First-principles data

Calculations on GaAlP2 [R3m] with GGA-PBE yield a volume of 20.9 Å³ per atom.